Relaxed structures from a DFT study of these cases:
- an O vacancy with added H and NH2 near the interface of SiO2 on Si(001) (model 2)
- an O vacancy near the interface of SiO2 on Si(001) (model 2)

They can include metastable forms and reference structures, such as a clean host or a free molecule. Learned potentials proposed many of the starting structures, and made any amorphous part.

A periodic cell (H9NO83Si167, charge +1, net moment 1 μB), relaxed in r2SCAN:
260
Lattice="12.1738 0 0 0 12.1738 0 0.0833 -0.0539 29.9199" pbc="T T T"
H 12.113 8.186 0.061
Si 9.06 6.968 0.224
Si 7.021 10.756 0.55
Si 4.09 5.252 0.667
O 7.839 7.946 0.677
Si 0.93 0.414 0.808
O 8.59 5.588 0.928
H 3.52 1.242 1.11
Si 10.041 3.015 1.079
O 3.831 6.801 1.059
Si 11.154 7.769 1.1
O 2.036 11.431 1.148
Si 4.906 1.769 1.216
Si 12.175 4.108 1.23
Si 10.901 11.654 1.256
Si 7.299 8.857 1.949
O 2.966 9.111 1.891
Si 6.134 0.066 2.217
Si 8.715 4.6 2.228
Si 1.117 2.343 2.292
Si 4.722 3.768 2.369
Si 3.518 7.658 2.414
Si 9.902 1.161 2.474
Si 12.034 6.08 2.47
Si 10.979 9.671 2.469
Si 2.498 10.576 2.461
Si 6.719 4.292 3.534
Si 5.565 8.016 3.506
Si 7.911 0.684 3.636
Si 9.014 9.212 3.624
Si 4.336 11.514 3.617
Si 2.936 3.021 3.675
Si 1.773 6.692 3.707
Si 10.248 5.476 3.82
Si 0.617 10.243 3.831
Si 11.625 1.829 3.867
Si 6.106 6.146 4.897
Si 3.654 1.183 4.974
Si 7.286 2.501 4.992
Si 2.369 4.855 5.049
Si 9.613 7.371 5.042
Si 4.915 9.732 5.016
Si 8.469 11.02 5.018
Si 0.022 12.129 5.128
Si 10.948 3.674 5.152
Si 1.195 8.449 5.167
Si 5.46 1.857 6.349
Si 4.263 5.505 6.306
Si 1.865 0.592 6.414
Si 9.088 3.064 6.425
Si 7.83 6.733 6.405
Si 11.47 7.917 6.43
Si 3.074 9.119 6.397
Si 6.679 10.388 6.403
Si 10.307 11.574 6.403
Si 0.589 4.297 6.481
Si 6.068 0.042 7.738
Si 4.85 3.689 7.715
Si 3.647 7.3 7.739
Si 9.714 1.229 7.765
Si 1.219 2.428 7.768
Si 8.475 4.905 7.764
Si 12.111 6.119 7.811
Si 7.252 8.563 7.768
Si 10.901 9.761 7.775
Si 2.449 10.945 7.763
Si 7.894 0.622 9.112
Si 11.556 1.82 9.126
Si 3.028 3.079 9.114
Si 6.657 4.283 9.118
Si 1.796 6.755 9.114
Si 5.429 7.954 9.121
Si 9.077 9.161 9.13
Si 0.581 10.373 9.102
Si 4.253 11.603 9.106
Si 10.29 5.503 9.155
Si 12.167 -0.004 10.511
Si 3.627 1.236 10.473
Si 7.259 2.429 10.464
Si 10.917 3.649 10.47
Si 2.394 4.92 10.456
Si 6.062 6.136 10.459
Si 9.694 7.358 10.494
Si 1.174 8.579 10.493
Si 4.831 9.794 10.478
Si 8.5 10.991 10.498
Si 5.44 1.816 11.842
Si 9.088 3.012 11.811
Si 0.556 4.325 11.814
Si 4.235 5.526 11.796
Si 7.865 6.772 11.835
Si 2.985 9.246 11.838
Si 6.652 10.415 11.829
Si 1.827 0.621 11.873
Si 11.506 7.991 11.867
Si 10.344 11.546 11.882
Si 1.213 2.503 13.137
Si 4.845 3.678 13.133
Si 8.445 4.874 13.084
Si 3.619 7.391 13.09
Si 9.698 1.193 13.204
Si 12.053 6.139 13.181
Si 7.304 8.645 13.192
Si 5.997 -0.002 13.259
Si 2.413 11.003 13.343
Si 10.947 9.765 13.351
Si 1.776 6.804 14.394
Si 5.429 8.032 14.441
Si 11.569 1.892 14.462
Si 3.047 3.083 14.496
Si 6.67 4.262 14.477
Si 10.169 5.513 14.512
Si 7.858 0.548 14.563
Si 9.077 9.205 14.701
Si 0.594 10.432 14.773
Si 4.242 11.552 14.771
Si 2.504 5.014 15.709
Si 6.13 6.199 15.671
Si 7.386 2.454 15.814
Si 10.876 3.683 15.802
Si 9.095 7.137 15.851
Si 12.13 0.237 16.015
Si 3.651 1.357 15.977
Si 1.336 8.502 15.993
Si 4.921 9.633 16.126
Si 8.474 11.034 16.13
O 7.57 6.685 16.348
Si 0.432 4.914 16.778
Si 4.157 6.111 16.989
Si 11.912 7.138 16.961
Si 10.094 0.263 17.23
Si 5.577 2.023 17.184
Si 9.304 2.57 17.201
H 9.733 7.247 17.177
Si 3.315 8.323 17.328
Si 1.766 1.035 17.364
Si 6.789 10.05 17.564
O 5.415 3.436 17.977
O 5.957 0.936 18.326
H 2.133 12.125 18.309
N 0.463 4.29 18.531
O 11.49 7.336 18.549
Si 4.405 4.51 18.623
O 9.048 3.267 18.688
O 10.776 9.868 18.672
H 11.693 4.013 18.813
Si 1.638 2.912 18.88
O 3.017 3.72 18.946
O 3.089 8.534 18.948
Si 5.979 11.67 19.055
H 0.716 5.043 19.179
Si 10.688 11.403 19.22
Si 7.454 8.486 19.336
O 9.024 8.013 19.351
Si 10.591 8.419 19.365
O 6.477 7.176 19.477
O 4.487 11.386 19.642
O 12.141 11.827 19.83
O 5.035 5.004 20.018
Si 9.166 3.036 20.293
O 6.973 11.767 20.326
O 1.181 2.636 20.396
O 9.598 11.465 20.425
O 10.768 2.896 20.562
Si 5.603 6.394 20.615
Si 3.095 8.296 20.558
H 7.244 9.264 20.577
O 8.468 1.672 20.746
O 11.222 8.506 20.838
O 2.334 -0.002 20.956
Si 8.322 0.09 21.042
O 4.315 7.311 21.001
O 1.647 7.73 21.023
Si 3.682 11.259 21.043
O 8.516 4.266 21.119
Si 0.747 12.008 21.249
O 3.296 9.714 21.283
Si 12.104 2.583 21.428
Si 0.176 7.745 21.715
O 6.559 5.932 21.842
O 11.86 6.193 21.763
O 12.217 1.089 22.021
O 0.598 10.726 22.181
Si 7.474 4.672 22.319
O 4.629 11.714 22.257
H 8.242 12.019 22.479
O 12.207 3.681 22.576
O 6.602 3.353 22.692
Si 12.035 5.216 23.04
O 0.128 8.457 23.18
Si 12.223 10.047 23.533
O 8.27 5.112 23.659
Si 4.634 -0.006 23.806
O 4.996 1.562 23.806
O 1.199 5.729 23.752
O 10.724 10.615 23.778
Si 6.177 2.613 24.08
O 10.816 5.384 24.063
O 3.16 11.875 24.409
O 7.438 1.833 24.749
Si 9.48 4.751 24.681
O 5.739 11.391 24.672
O 9.686 3.141 24.755
O 1.002 10.404 24.796
O 8.232 10.621 24.796
O 5.601 6.36 24.923
O 3.284 5.116 25.017
O 6.346 8.869 24.97
Si 9.767 11.04 25.02
O 5.605 3.743 25.074
O 9.748 0.491 25.187
Si 1.712 5.355 25.227
Si 8.923 1.872 25.416
Si 6.757 10.374 25.383
Si 4.803 5.07 25.486
Si 2.394 10.922 25.464
O 0.997 3.948 25.642
Si 6.059 7.58 25.882
O 3.328 9.667 25.874
O 9.239 5.398 26.139
O 1.358 6.591 26.215
O 10.341 10.141 26.229
O 2.909 2.401 26.632
O 7.391 7.189 26.707
O 0.444 1.524 26.82
Si 1.375 2.875 26.806
O 2.118 11.703 26.846
O 4.88 7.89 26.944
O 8.793 2.177 26.994
O 6.703 10.519 27.012
O 4.791 5.157 27.099
H 3.626 2.657 27.224
Si 8.295 5.998 27.31
Si 3.748 8.978 27.29
O 12.04 8.473 27.495
Si 1.12 7.411 27.6
Si 11.14 9.839 27.589
Si 0.902 0.197 27.667
O 7.339 4.786 27.823
O 2.446 8.284 27.948
O 12.007 11.179 27.878
O 5.43 2.916 28.089
O 1.107 3.664 28.175
Si 5.79 4.503 28.172
O 5.499 0.287 28.261
O 4.424 10.049 28.312
Si 5.837 10.863 28.37
O 9.289 0.128 28.488
Si 8.883 1.697 28.52
O 9.159 6.614 28.536
O 0.919 6.264 28.741
O 10.005 9.76 28.769
Si 5.864 1.665 29.039
O 1.29 0.721 29.154
O 7.461 1.803 29.275
Si 1.299 4.774 29.313
O 9.874 2.637 29.387
O 5.479 5.138 29.616
Si 9.393 11.076 29.583
O 2.876 4.705 29.745

A periodic cell (H9NO83Si167, charge +2), relaxed in HSE06:
260
Lattice="12.1738 0 0 0 12.1738 0 0.0833 -0.0539 29.9199" pbc="T T T"
H 12.092 8.171 0.082
Si 9.04 6.961 0.248
Si 7.024 10.753 0.563
Si 4.088 5.256 0.685
O 7.824 7.938 0.706
Si 0.926 0.411 0.83
O 8.583 5.586 0.963
Si 10.034 3.015 1.104
O 3.855 6.801 1.091
Si 11.134 7.763 1.121
H 3.517 1.234 1.172
Si 4.905 1.762 1.244
O 2.035 11.439 1.178
Si 12.163 4.109 1.25
Si 10.904 11.649 1.285
O 2.967 9.11 1.915
Si 7.294 8.859 1.968
Si 6.142 0.06 2.232
Si 1.112 2.346 2.303
Si 8.716 4.597 2.255
Si 4.726 3.767 2.382
Si 3.521 7.662 2.432
Si 9.905 1.159 2.495
Si 12.024 6.08 2.49
Si 10.977 9.665 2.49
Si 2.5 10.574 2.477
Si 5.566 8.021 3.523
Si 7.914 0.681 3.65
Si 6.718 4.288 3.55
Si 9.011 9.211 3.638
Si 4.342 11.512 3.625
Si 2.936 3.02 3.678
Si 1.769 6.693 3.716
Si 10.246 5.475 3.841
Si 0.617 10.24 3.844
Si 11.628 1.831 3.88
Si 6.107 6.146 4.903
Si 3.656 1.182 4.973
Si 7.287 2.497 5
Si 2.369 4.853 5.049
Si 4.916 9.733 5.026
Si 8.47 11.018 5.028
Si 9.611 7.373 5.053
Si 0.023 12.127 5.132
Si 10.951 3.673 5.163
Si 1.196 8.447 5.176
Si 5.459 1.854 6.348
Si 4.264 5.503 6.302
Si 1.868 0.592 6.41
Si 9.089 3.061 6.428
Si 7.828 6.731 6.41
Si 11.471 7.915 6.434
Si 3.075 9.12 6.4
Si 6.679 10.385 6.407
Si 10.31 11.57 6.406
Si 0.594 4.298 6.483
Si 6.064 0.037 7.732
Si 4.852 3.686 7.707
Si 3.648 7.297 7.732
Si 9.714 1.226 7.761
Si 1.226 2.427 7.761
Si 8.474 4.902 7.761
Si 12.115 6.119 7.81
Si 7.251 8.561 7.767
Si 10.907 9.76 7.777
Si 2.45 10.948 7.76
Si 7.889 0.615 9.095
Si 11.562 1.818 9.108
Si 3.036 3.073 9.104
Si 6.656 4.278 9.11
Si 10.291 5.498 9.145
Si 1.802 6.753 9.107
Si 5.425 7.953 9.112
Si 9.078 9.16 9.12
Si 0.588 10.372 9.099
Si 4.251 11.608 9.102
Si 7.246 2.416 10.445
Si 2.41 4.916 10.438
Si 6.055 6.134 10.443
Si 12.175 0.002 10.494
Si 3.632 1.239 10.473
Si 10.92 3.641 10.451
Si 9.697 7.356 10.477
Si 1.189 8.577 10.486
Si 4.823 9.793 10.463
Si 8.499 10.991 10.482
Si 5.441 1.823 11.848
Si 9.084 2.98 11.77
Si 0.574 4.304 11.776
Si 4.24 5.521 11.794
Si 7.862 6.772 11.806
Si 11.512 7.991 11.84
Si 2.997 9.236 11.842
Si 6.64 10.432 11.799
Si 1.83 0.616 11.864
Si 10.346 11.558 11.851
Si 8.416 4.841 13.011
Si 1.222 2.5 13.122
Si 4.85 3.69 13.148
Si 12.091 6.129 13.122
Si 3.638 7.381 13.097
Si 7.279 8.652 13.147
Si 9.693 1.186 13.193
Si 5.991 -0.004 13.252
Si 10.967 9.781 13.305
Si 2.416 10.998 13.331
Si 11.574 1.881 14.435
Si 10.193 5.417 14.367
Si 1.776 6.794 14.38
Si 3.042 3.085 14.495
Si 6.697 4.265 14.483
Si 5.455 8.03 14.457
Si 7.852 0.547 14.553
Si 9.051 9.298 14.609
Si 0.586 10.447 14.755
Si 4.234 11.553 14.76
Si 9.13 7.147 15.518
Si 2.526 5.03 15.705
Si 6.234 6.221 15.688
Si 7.386 2.446 15.816
Si 10.864 3.664 15.773
Si 12.132 0.243 16.003
Si 3.645 1.354 15.969
Si 1.294 8.495 15.961
Si 4.893 9.633 16.116
Si 8.445 11.039 16.134
O 7.756 6.708 16.298
H 10.402 7.427 16.566
Si 0.419 4.895 16.755
Si 4.215 6.116 16.974
Si 11.916 7.138 17.063
Si 10.102 0.237 17.218
Si 5.568 2.016 17.179
Si 9.306 2.546 17.199
Si 3.293 8.295 17.322
Si 1.763 1.041 17.358
Si 6.756 10.042 17.567
O 5.392 3.421 17.976
O 5.958 0.918 18.299
H 2.121 12.134 18.306
N 0.426 4.281 18.502
Si 4.403 4.514 18.615
O 11.533 7.308 18.634
O 9.08 3.252 18.678
O 10.811 9.838 18.69
H 11.663 3.979 18.779
Si 1.629 2.927 18.867
O 2.985 3.772 18.902
O 3.047 8.485 18.933
Si 5.968 11.673 19.063
H 0.66 5.028 19.162
O 9.037 7.967 19.204
Si 10.698 11.382 19.216
Si 7.474 8.471 19.31
Si 10.583 8.402 19.395
O 6.465 7.197 19.495
O 4.479 11.403 19.648
O 12.133 11.837 19.828
O 5.027 5.014 20.003
Si 9.174 3.037 20.292
O 6.973 11.77 20.318
O 1.177 2.666 20.38
O 9.582 11.44 20.388
O 10.774 2.932 20.573
Si 5.588 6.396 20.623
Si 3.063 8.283 20.553
H 7.373 9.26 20.555
O 8.499 1.657 20.723
O 2.322 -0.009 20.95
O 11.148 8.478 20.885
Si 8.33 0.082 21.03
O 4.285 7.299 20.99
O 1.604 7.753 21.017
Si 3.67 11.257 21.045
O 8.49 4.256 21.095
O 3.286 9.708 21.244
Si 0.738 12.016 21.25
Si 12.112 2.608 21.43
Si 0.147 7.751 21.746
O 6.547 5.922 21.836
O 11.854 6.197 21.796
O 12.222 1.11 22.003
O 0.565 10.742 22.181
Si 7.47 4.664 22.316
O 4.606 11.689 22.267
H 8.261 12.006 22.464
O 12.228 3.694 22.581
O 6.606 3.347 22.694
Si 12.034 5.218 23.072
O 0.118 8.48 23.193
Si 12.215 10.069 23.548
O 8.282 5.109 23.637
Si 4.637 -0.016 23.814
O 5.008 1.547 23.784
O 1.188 5.742 23.784
O 10.72 10.632 23.803
Si 6.167 2.612 24.082
O 10.811 5.368 24.083
O 3.172 11.883 24.434
Si 9.464 4.755 24.695
O 5.748 11.379 24.663
O 7.423 1.849 24.77
O 9.662 3.148 24.789
O 1.011 10.426 24.788
O 8.232 10.612 24.817
O 5.605 6.356 24.938
O 3.273 5.146 25.035
O 6.347 8.863 24.99
Si 9.759 11.046 25.046
O 5.568 3.742 25.051
O 9.724 0.496 25.202
Si 1.703 5.369 25.259
Si 8.904 1.876 25.444
Si 6.754 10.368 25.397
Si 4.793 5.072 25.492
Si 2.39 10.938 25.483
O 0.998 3.961 25.671
Si 6.047 7.577 25.901
O 3.31 9.681 25.904
O 9.205 5.419 26.139
O 1.34 6.6 26.243
O 10.343 10.154 26.251
O 2.897 2.405 26.65
O 7.365 7.192 26.745
Si 1.369 2.886 26.834
O 0.432 1.542 26.858
O 4.852 7.885 26.94
O 2.098 11.723 26.854
O 8.778 2.165 27.022
O 6.687 10.529 27.021
O 4.792 5.14 27.102
H 3.615 2.645 27.241
Si 8.274 5.999 27.331
Si 3.736 8.977 27.309
O 12.035 8.487 27.522
Si 1.109 7.42 27.625
Si 11.137 9.851 27.612
Si 0.891 0.209 27.69
O 7.327 4.78 27.836
O 12.002 11.189 27.9
O 2.437 8.287 27.969
O 5.419 2.907 28.113
O 1.117 3.679 28.201
Si 5.781 4.492 28.183
O 5.481 0.277 28.293
O 4.429 10.031 28.334
Si 5.831 10.858 28.385
O 9.291 0.136 28.531
Si 8.869 1.697 28.55
O 9.137 6.602 28.563
O 0.908 6.275 28.766
O 10.005 9.77 28.792
Si 5.85 1.655 29.06
O 1.283 0.717 29.18
O 7.444 1.788 29.296
Si 1.288 4.788 29.338
O 9.846 2.646 29.419
O 5.46 5.129 29.62
Si 9.395 11.079 29.611
O 2.853 4.725 29.799

A periodic cell (H9NO83Si167, charge +2), relaxed in HSE06:
260
Lattice="12.1738 0 0 0 12.1738 0 0.0833 -0.0539 29.9199" pbc="T T T"
H 12.094 8.161 0.068
Si 9.04 6.938 0.23
Si 7.042 10.745 0.562
Si 4.108 5.25 0.674
O 7.831 7.925 0.689
Si 0.931 0.408 0.839
O 8.587 5.571 0.963
Si 10.054 3.007 1.109
O 3.899 6.799 1.081
Si 11.138 7.744 1.105
H 3.523 1.221 1.174
Si 4.911 1.75 1.236
Si 0.013 4.092 1.227
O 2.044 11.428 1.162
Si 10.915 11.64 1.287
O 2.984 9.096 1.901
Si 7.311 8.841 1.958
Si 6.155 0.05 2.224
Si 1.129 2.337 2.305
Si 8.732 4.584 2.254
Si 4.743 3.756 2.371
Si 3.544 7.65 2.422
Si 9.922 1.148 2.499
Si 12.043 6.062 2.471
Si 10.989 9.645 2.478
Si 2.514 10.56 2.46
Si 6.735 4.264 3.545
Si 5.586 8.003 3.519
Si 7.93 0.657 3.646
Si 9.029 9.183 3.631
Si 4.357 11.491 3.614
Si 2.959 3.003 3.674
Si 1.791 6.671 3.7
Si 10.272 5.453 3.834
Si 0.634 10.214 3.83
Si 11.649 1.812 3.881
Si 6.127 6.121 4.896
Si 3.676 1.159 4.965
Si 7.306 2.472 4.994
Si 2.39 4.833 5.044
Si 9.636 7.346 5.048
Si 4.936 9.713 5.02
Si 8.489 10.989 5.02
Si 0.045 12.1 5.124
Si 10.972 3.65 5.163
Si 1.22 8.421 5.165
Si 5.482 1.82 6.341
Si 4.289 5.473 6.3
Si 1.894 0.558 6.404
Si 9.11 3.026 6.422
Si 7.852 6.697 6.402
Si 11.499 7.88 6.427
Si 3.1 9.088 6.396
Si 6.701 10.355 6.403
Si 10.334 11.533 6.396
Si 0.62 4.266 6.48
Si 6.09 0.007 7.729
Si 4.877 3.648 7.701
Si 3.677 7.264 7.732
Si 9.735 1.185 7.75
Si 1.25 2.389 7.756
Si 8.497 4.865 7.754
Si 12.142 6.082 7.808
Si 7.273 8.524 7.759
Si 10.936 9.722 7.769
Si 2.479 10.915 7.758
Si 7.916 0.576 9.096
Si 11.583 1.769 9.096
Si 3.065 3.025 9.099
Si 6.684 4.232 9.104
Si 10.317 5.451 9.138
Si 1.833 6.707 9.104
Si 5.458 7.91 9.119
Si 9.105 9.113 9.107
Si 0.62 10.329 9.094
Si 4.285 11.567 9.104
Si 7.282 2.376 10.449
Si 10.941 3.585 10.44
Si 2.443 4.864 10.432
Si 6.087 6.08 10.443
Si 3.659 1.192 10.478
Si 9.722 7.309 10.464
Si 1.228 8.532 10.479
Si 4.862 9.755 10.47
Si 8.523 10.938 10.47
Si 12.194 12.128 10.488
Si 5.475 1.785 11.848
Si 9.116 2.941 11.788
Si 0.6 4.238 11.752
Si 4.272 5.465 11.793
Si 7.901 6.701 11.805
Si 11.545 7.937 11.815
Si 3.039 9.184 11.844
Si 6.691 10.366 11.815
Si 10.362 11.498 11.842
Si 1.849 0.556 11.859
Si 1.249 2.442 13.112
Si 8.488 4.803 13.053
Si 12.127 6.066 13.074
Si 3.69 7.327 13.099
Si 9.723 1.122 13.191
Si 4.897 3.645 13.162
Si 7.308 8.562 13.153
Si 6.018 12.117 13.241
Si 10.982 9.717 13.286
Si 2.416 10.934 13.333
Si 1.8 6.728 14.319
Si 11.607 1.8 14.431
Si 10.274 5.422 14.392
Si 3.071 3.03 14.487
Si 6.745 4.246 14.504
Si 5.504 7.935 14.485
Si 7.864 0.539 14.565
Si 9.12 9.09 14.604
Si 4.252 11.495 14.727
Si 0.584 10.32 14.759
Si 2.569 5.01 15.649
Si 10.974 3.634 15.728
Si 6.348 6.18 15.782
Si 9.366 7.065 15.795
Si 3.689 1.282 15.944
Si 7.414 2.442 15.86
Si 1.171 8.303 15.937
Si 0.044 0.164 15.993
Si 8.205 10.807 15.959
Si 4.809 9.546 16.069
O 7.867 6.625 16.409
Si 0.679 4.381 16.875
Si 4.24 6.016 17.014
Si 11.417 7.363 17.041
H 9.333 11.516 16.957
Si 5.575 1.983 17.195
Si 9.362 2.72 17.196
Si 3.208 8.187 17.276
Si 10.358 0.532 17.42
Si 1.859 0.857 17.359
Si 6.647 9.9 17.557
N 12.071 5.787 17.847
O 5.318 3.315 18.085
O 6.032 0.819 18.214
H 2.188 11.872 18.223
H 11.301 5.374 18.38
O 11.288 8.169 18.436
Si 1.496 2.933 18.489
O 9.183 3.525 18.637
H 0.539 6.133 18.564
Si 4.278 4.392 18.693
O 2.992 8.488 18.872
O 2.886 3.611 19.005
Si 6.033 11.608 19.024
O 9.956 10.273 19.126
O 8.846 7.946 19.413
Si 7.261 8.385 19.369
O 6.29 7.086 19.518
Si 10.25 8.745 19.521
Si 10.559 11.717 19.533
O 0.438 3 19.714
O 4.566 11.383 19.661
O 12.119 11.697 19.963
O 4.854 4.94 20.09
Si 8.924 3.256 20.235
O 7.135 11.699 20.205
O 7.948 1.986 20.375
Si 2.944 8.324 20.491
H 7.007 9.227 20.558
Si 5.384 6.349 20.671
O 2.392 0.07 20.837
O 9.67 0.076 20.763
O 10.337 2.9 20.919
O 1.442 7.88 20.898
O 11.028 8.731 20.915
Si 8.121 0.51 21.018
O 8.256 4.509 20.998
O 4.089 7.281 20.979
Si 3.687 11.271 21.012
Si 11.924 2.82 21.171
O 3.212 9.745 21.175
Si 0.831 -0.005 21.257
Si 12.212 7.96 21.717
O 0.255 1.412 21.754
O 11.679 6.444 21.814
O 6.301 5.969 21.946
O 0.145 3.956 22.213
Si 7.337 4.77 22.334
O 4.588 11.649 22.276
O 0.716 11.096 22.415
H 7.847 0.462 22.451
O 6.602 3.379 22.725
Si 11.991 5.344 22.954
O 0.161 8.702 23.143
O 8.228 5.205 23.607
Si 0.08 10.254 23.622
O 4.982 1.549 23.73
O 1.118 5.837 23.737
Si 4.621 -0.015 23.812
O 10.731 10.755 23.822
O 10.781 5.292 23.99
Si 6.107 2.633 24.087
O 3.164 11.899 24.455
Si 9.414 4.781 24.639
O 5.741 11.401 24.667
O 7.327 1.872 24.84
O 9.549 3.172 24.75
O 8.219 10.613 24.791
O 0.986 10.484 24.937
O 5.454 3.754 25.025
O 3.215 5.245 24.997
O 5.591 6.355 24.959
O 6.317 8.874 24.975
Si 9.729 11.093 25.054
O 9.646 0.535 25.23
Si 1.636 5.428 25.204
Si 6.743 10.374 25.386
Si 8.827 1.914 25.463
Si 4.719 5.098 25.486
Si 2.408 10.986 25.549
O 0.954 4.003 25.61
Si 6.038 7.591 25.898
O 3.327 9.721 25.941
O 9.201 5.458 26.09
O 1.274 6.638 26.215
O 10.319 10.189 26.248
O 2.908 2.503 26.494
O 7.373 7.232 26.728
O 0.454 1.575 26.84
Si 1.376 2.93 26.761
O 4.85 7.888 26.948
O 2.163 11.792 26.919
O 8.765 2.215 27.041
O 6.686 10.522 27.012
O 4.716 5.126 27.099
H 3.603 2.584 27.153
Si 8.262 6.012 27.29
Si 3.741 8.983 27.329
O 12.03 8.519 27.521
Si 1.092 7.438 27.613
Si 11.14 9.887 27.596
Si 0.902 0.253 27.697
O 7.285 4.797 27.75
O 12.015 11.224 27.864
O 2.432 8.287 27.962
O 5.419 2.893 28.085
O 1.178 3.706 28.146
Si 5.753 4.485 28.142
O 5.499 0.27 28.289
O 4.445 10.02 28.365
Si 5.846 10.85 28.388
O 9.287 0.156 28.532
O 9.121 6.572 28.546
Si 8.866 1.717 28.559
O 0.906 6.281 28.747
O 10.02 9.797 28.785
Si 5.852 1.657 29.051
O 1.258 0.757 29.195
O 7.442 1.805 29.309
Si 1.303 4.793 29.309
O 9.854 2.653 29.425
O 5.469 5.107 29.595
Si 9.403 11.096 29.61
O 2.856 4.74 29.805
